Q: What does DFT-LDA give for orthorhombic V2CrMoPt8 (Fmmm, no. 69) (remark: not the ground state)?
A: The mean density of states in a window of roughly ±0.4 eV centred on EF is 0.790 states/eV per atom, the spin polarization near the Fermi level is 9.93 % and the maximum local spin moment is 1.330 μB.

Q: What does GGA-PBEsol give for trigonal Ba2Ni3 (P-3m1, no. 164)?
A: The mean density of states in a window of roughly ±0.4 eV centred on EF is 1.099 states/eV per atom.

Task: estimate the SCAN result for monoclinic YScSe2 (Cm, no. 8).
Answer: mean density of states in a window of roughly ±0.4 eV centred on EF 0.431 states/eV per atom

Q: What does r2SCAN meta-GGA give for monoclinic La3Y2LuSb3Bi3 (Cm, no. 8)?
A: The mean density of states in a window of roughly ±0.4 eV centred on EF is 0.125 states/eV per atom.